DFT results

clean (110) surface of tungsten, reaction [C2H3O2]* + MoF6 → F* + [C2H3O2]MoF5* at a full inhibitor layer of acetic acid (bound by AcOH → C2H3O2* + ½ H2; 7.4 per nm²), 1.48 nm² supercell, gas pressure 10 Pa
functional: transition-state theory on optB88-vdW//r²SCAN+rVV10
remark: not checked against measurements; each molecule is taken to wait as the bound ion; with estimated vibrations
log10(k_−1/s⁻¹) for the reverse step at 400 °C: -5.6
log10 of the reactive sticking coefficient at 400 °C: -18.0